Calculated properties

| crystal | symmetry | system | functional | remark | result | measured |
|---|---|---|---|---|---|---|
| cubic RbPbBr3 | Pm-3m | at 4 GPa | SCAN | - | volume 35.9 Å³/atom | - |
| barium strontium zirconium oxide (BaSrZr₂O₆) | Amm2, No. 38 | - | PBEsol | without LO-TO splitting | highest phonon wavenumber at q = 0 (without LO–TO splitting) 765 cm^-1 | - |
| BaCoMn2O6 | C2/m | - | PBE+U | - | unit cell dimension a 20.73 Å; cell parameter along the b axis 3.976 Å; unit-cell parameter c 5.770 Å; interaxial angle β in the conventional cell 98.00 ° | - |
| ZrSnSe4 | Imma | +2% biaxial strain in the (100) plane, other dimensions held | PBEsol | - | near-Fermi-level density of states (DOS, window half-width ≈ 0.4 eV) 0.321 states/eV per atom | - |
| tungsten molybdenum sulfide (WMoS₄) | P6̄m2, No. 187 | +2% biaxial strain parallel to (0001), zero out-of-plane strain | PBE+D3(BJ) | without LO-TO splitting | highest phonon wavenumber at q = 0 (without LO–TO splitting) 458 cm^-1 | - |
| beta-Ga2Se3 | Cc | - | HSE06@PBE | - | computed lowest direct bandgap 1.812 eV | band gap 1.98 eV (β, 300 K, electrical) |
| barium titanium tin oxide (Ba₃Ti₂SnO₉) | Cmmm, No. 65 | (010) in-plane biaxial strain of +1.5% | PBEsol | - | strain energy Es 5.914 meV atom⁻¹; direction-averaged in-plane stress σip (positive for tension) 5.001 GPa | - |
| ZnLiPS₄ | I4̄, No. 82 | - | mBJ | - | effective mass of electrons 1.35 m_0 | - |
| MoTi₃CN | Imm2, No. 44 | under uniaxial strain of -1.5% in the [010] direction | r2SCAN | - | first-shell N bond distance (max.) 2.098 Å; average strain perpendicular to the loading direction 0.321 % | - |
| ZrTiS2Se2 | - | sheet, +1% uniaxial strain along a shortest lattice vector | PBEsol | - | resulting in-plane strain in the transverse direction -0.206 % | - |
| barium lead titanium oxide (BaPbTi₂O₆) | Amm2, No. 38 | - | PBE | - | E_form -2.67 eV per atom | - |
| magnesium copper oxide (Mg₂Cu₃O₅) | Imm2, No. 44 | - | r2SCAN+rVV10 | doubtful: it includes the strain energy of another functional's geometry | E_form -1.49 eV per atom | - |
| potassium cobalt fluoride (KCoF₄) | Amm2, No. 38 | - | PBE+U | - | largest on-site spin moment 3.270 μB | - |
| gamma-Nb₄N₃ | I4/mmm, No. 139 | -2.4% biaxial strain parallel to (001), zero out-of-plane strain | PBE | - | near-Fermi-level density of states (DOS, window half-width ≈ 0.2 eV) 0.360 states/eV per atom | - |
| SiGe | P6̄m2, No. 187 | - | PBEsol | - | bulk elastic modulus 81 GPa | - |
| AlIn₇N₆Sb₂ | Pm, No. 6 | - | HSE06 | - | computed Eg 0.00 eV | - |